At the r2SCAN+rVV10//rev-vdW-DF2 level, SiH2OH* dissociation to SiHOH* + H* at the (321) surface of molybdenum (remark: not checked against measurements) shows a reaction energy (each species adsorbed separately) of -0.44 eV.

According to RPBE//r2SCAN+rVV10, the reaction aniline → NHPh* + H* (by N-H scission) on clean Ru(10-10) (0.92 nm² supercell) (remark: not checked against measurements; its electronic state is in doubt; r2SCAN+rVV10's magnetism here may be an artefact) has a reaction energy (from the separated reactants to the adsorbed products, with the surface annealed) of -1.24 eV.

At the ωB97M-V//r2SCAN+rVV10 level, the reaction O-H* + O-SiPh(OMe)2* → (O)2SiPh(OMe)* + MeOH (later ligand exchange; following O-H* + SiPh(OMe)3 → O-SiPh(OMe)2* + MeOH; the grafted Si is bonded to one O of the surface) on non-crystalline SiO2 with 4.1 surface OH per nm² (1.45 nm² surface cell) (remark: not checked against measurements; one patch of a glass that a learned potential made) shows a reaction energy (to the separated products, at the best site found) of 0.80 eV.